DFT results

Q: What does HSE06-D3(BJ)//r²SCAN+rVV10 give for the etch step (*O)2(*S)SiF + HF(g) + NH3(g) → (*O)2SiF2 + *SH + NH3(g) (HF breaking the Si-S back bond, with NH3 as the proton's relay; S in place of one of the site's O neighbours) on (101) surface of α-cristobalite SiO2 with a single-silanol density of 4.9 nm⁻² (1.63 nm² cell) (remark: r2SCAN+rVV10 missed its lab check on barriers)?
A: The transition-state energy (relative to the separated reactants) is -0.45 eV and the reverse barrier (from the adsorbed products) is 0.32 eV.